First-principles data

## Ti2Si2MoC5 (P3m1, no. 156)
WC results
density of states within about 0.4 eV of the Fermi level: 0.324 states/eV per atom

## MnGaGe (P4/nmm, no. 129), Zr atom occupying a Mn lattice site, 25% Zr doping
r2SCAN meta-GGA results
density of states within about 0.4 eV of the Fermi level: 0.440 states/eV per atom
spin polarisation near the Fermi level: -16.20 %
net spin moment of the cell: 10.01 μB
largest spin moment on one atom: 3.699 μB

## Sn2SiGe2 (Cm), P substituting for Ge (next to 1 Ge, 1 Si and 2 Sn), 6.25% P
HISS results
density of states within about 0.4 eV of the Fermi level: 0.153 states/eV per atom

## 6R-TaSe2 (R3m)
SOGGA results
density of states within about 0.4 eV of the Fermi level: 0.547 states/eV per atom

## TiMoAl6 (P4/mmm, no. 123)
HSE12s results
density of states within about 0.4 eV of the Fermi level: 0.168 states/eV per atom

## Ti3NbMn4 (Pmmm)
HISS+SOC results
density of states within about 0.4 eV of the Fermi level: 0.824 states/eV per atom

## PtAu2Zn (P4/mmm), Ni substituting for Au, 1 in 16
AM05 results
density of states within about 0.4 eV of the Fermi level: 0.262 states/eV per atom

## ScRuPb2O6 (P2_1/c, no. 14)
DFT-LDA results
remark: not the ground state
density of states within about 0.4 eV of the Fermi level: 0.480 states/eV per atom
spin polarisation near the Fermi level: 2.29 %
largest spin moment on one atom: 0.858 μB

## Ca2Pd4Ge3Si (C222), Hf substituting for Ca, 1 in 6
DFT (PBEsol) results
density of states within about 0.4 eV of the Fermi level: 0.472 states/eV per atom

## Y2Co2Zn (P4/mbm, no. 127), Al atom occupying a Zn lattice site, 1 in every 6 substituted
DFT (PBEsol) results
density of states within about 0.4 eV of the Fermi level: 0.937 states/eV per atom
spin polarisation near the Fermi level: -1.31 %
net spin moment of the cell: 0.531 μB
largest spin moment on one atom: 0.285 μB

## Ba5V5O14 (P-3m1, no. 164), Cr atom occupying a vanadium lattice site (site 2 of 3), 1 in every 5 substituted
BEEF-vdW results
density of states within about 0.4 eV of the Fermi level: 0.396 states/eV per atom
spin polarisation near the Fermi level: 66.12 %
net spin moment of the cell: 6.001 μB
largest spin moment on one atom: 2.567 μB

## SrCuBi (P4/nmm), Ba substituting for Sr, 25% Ba
DFT (PBEsol) results
density of states within about 0.4 eV of the Fermi level: 0.152 states/eV per atom

## Al3Ga3As2Sb4 (C222, no. 21)
DFT (PBEsol) results
density of states within about 0.4 eV of the Fermi level: 0.367 states/eV per atom

## HfZr2S2Te4 (Cm, no. 8)
HSE06+D3(BJ) results
density of states within about 0.4 eV of the Fermi level: 0.144 states/eV per atom

## Zr3Ni2Si4 (C2/m, no. 12), neutral missing Si atom (3-fold site), 27-atom simulation cell
DFT (PBEsol) results
density of states within about 0.4 eV of the Fermi level: 0.513 states/eV per atom

## LaZn2Al2 (I4/mmm)
DFT-LDA results
density of states within about 0.4 eV of the Fermi level: 0.331 states/eV per atom

## Nb3WAl2C2 (P3m1, no. 156)
HSE06 hybrid DFT results
density of states within about 0.4 eV of the Fermi level: 0.296 states/eV per atom

## MgAg2Zn (Fm-3m, no. 225), Pb atom occupying a Mg lattice site, 1 in every 8 substituted
MGGAC results
density of states within about 0.4 eV of the Fermi level: 0.255 states/eV per atom

## Hf6TiC7 (R-3m)
r2SCAN meta-GGA results
density of states within about 0.4 eV of the Fermi level: 0.129 states/eV per atom

## GdPt2Si2 (P4/nmm), Co substituting for Pt (5-fold site), 12.5% Co
HISS results
remark: doubtful: the cells may be in different spin or electronic states, so their differences needn't come from the stated change
density of states within about 0.4 eV of the Fermi level: 0.302 states/eV per atom
spin polarisation near the Fermi level: 3.94 %
net spin moment of the cell: 30.24 μB

## Cs2MgPbP2 (P-4m2, no. 115)
HSE06 hybrid DFT results
density of states within about 0.4 eV of the Fermi level: 0.152 states/eV per atom

## Hf2NbS3Te3 (P3m1, no. 156), Ta atom occupying a Nb lattice site, 1 in every 4 substituted
optB86b-vdW results
density of states within about 0.4 eV of the Fermi level: 0.437 states/eV per atom

## Sr4YTe5 (I4/m, no. 87), neutral Y-on-Te antisite (next to 4 Sr and 2 Y), 30-atom simulation cell
DFT (PBEsol) results
density of states within about 0.4 eV of the Fermi level: 0.575 states/eV per atom

## BaPtGaSn2 (I4mm), Sb substituting for Sn, 25% Sb
DFT (PBEsol) results
density of states within about 0.4 eV of the Fermi level: 0.341 states/eV per atom